Calculated properties

## Fe3Rh4Ga [P4_2/mmc, #131]
r2SCAN results
calculated band gap: 0.0 eV

## Y4B [R-3m]
r2SCAN results
largest atomic moment: 0.48 μB
magnetisation: 0.18 T
size of the spin polarisation at Fermi level: 21 %
lead of parallel spins over the best other order: 5 meV per magnetic atom

## CaSeO4 [Ima2, #46]
r2SCAN results
magnetic moment: 0.0 μB/atom

## HfO(NO3)2 [P2_1, #4]
r2SCAN+rVV10 results
density: 3.89 g/cm³
energy above competing phases: 36 meV/atom
cohesive energy: 4.92 eV/atom